Simulation summary

Q: What does r2SCAN+D4 give for ordered Cd₀.₄Zn₀.₆S₀.₈Se₀.₂ (space group I4̄m2, #119) (remark: without LO-TO splitting)?
A: The ω_max(Γ) is 320 cm⁻¹.

Q: What does GGA-PBEsol give for Zn₂Pd₃Nb (space group P4/mmm, #123)?
A: The atomic volume is 14.4 A^3/atom.